First-principles data

[r2SCAN ΔSCF on r2SCAN+rVV10 geometries] Ir(111), with a quarter layer of O in fcc hollows (2×2), N atom (bonded to 2 C and Zr; one of 2 alike) of intact adsorbed Zr(NMe2)4, coverage 0.98 per nm² (remark: its lab check passed, but had no case like this): E_B(N 1s) (E_F = 0, calibrated to one experimental line) = 397.33 eV
[PBE0-D3(BJ)/SMD//B3LYP-D4] the aqueous cleavage of the Si-N bond of Si(OH)3-NHCH3 (a cluster model of SiCN) by HF, 3 further explicit waters, etchant at 1 mol/L, associative path (remark: this method missed its lab check): reactant-complex free energy at 25 °C, referenced to the free reactants = -13.7 kJ/mol, activation free energy from the separated reactants to the first transition state (Si–F bond formation) at 25 °C = 4.1 kJ/mol, ΔG(separated reactants → intermediate adduct) at 25 °C = -47.8 kJ/mol, ΔG‡(TS2) with respect to the separated reactants for Si–N bond scission at 25 °C = -25.9 kJ/mol, Gibbs energy ΔG of the post-reactive complex relative to the reactants at infinite separation (25 °C) = -67.6 kJ/mol
[r2SCAN+rVV10] a-SiCN:H with 39 at.% H (modeled as Si36N22C28H54), reaction Si-N + HBr → Si-Br + H-N of one molecule with one Si-N bond, at one 1.76 Å bond picked as typical, with the attacked Si bonded to 1 H, 1 N and 2 C, and the leaving N to 3 Si at angles of 106° and 117° to the bond, with the molecule beside it, before it reacts (remark: the glass is a bond-switching model): Si(attacked)–N(leaving) distance = 1.79 Å, d(Si–Br) between the attacked atom and the Br from the molecule = 3.30 Å, interatomic distance between the reacting molecule's Br and the migrating H = 1.46 Å, N(leaving)–H(transferred) distance = 1.96 Å
[rev-vdW-DF2//r2SCAN+rVV10] Si(100)-(2×1), with one Cl on each dimer atom, etch step Cl2(g) → Cl (near the surface, with no covalent bond to it) + Cl (on a further Si), with none of the surface's bonds parted (the first reaction of Cl2 near the Si-Ge back bond of (*Ge)SiCl3; once the site has reacted with 2 Cl2; Ge in place of two of the site's Si neighbours), 1.18 nm² cell (remark: not checked against measurements; includes the strain of a crowded layer): binding energy of the reactant on the surface before reaction (negative if bound) = -0.18 eV